revTPSS predicts that A15 CoV<sub>3</sub> (remark: doubtful) has a density of states within about 0.2 eV of the Fermi level of 0.722 states/eV per atom.
revPBE predicts that Hf3Ti2N5 (space group R-3m) has a density of states within about 0.2 eV of the Fermi level of 0.383 states/eV per atom.
vdW-DF2 predicts that a two-dimensional crystal of ZrReSe$_4$ (lattice parameters set to MoReSe$_4$ values) has a density of states within about 0.2 eV of the Fermi level of 0.421 states/eV per atom.
r²SCAN+rVV10 predicts that C<sub>5</sub>Si<sub>3</sub>W<sub>2</sub> (space group I-4m2) (-3% biaxial strain in the (001) plane, other dimensions held) (remark: doubtful: the average over energy may be far from the value at the Fermi level itself, and can even change the other way) has a density of states within about 0.2 eV of the Fermi level of 0.326 states/eV per atom.